zincblende beryllium telluride / evGW0 from r2SCAN / minimum vertical QP gap in eigenvalue-only self-consistent GW with fixed W (evGW0): 5.18 eV [measured: smallest direct gap 4.1 eV (zinc blende, 300 K, optical reflection)]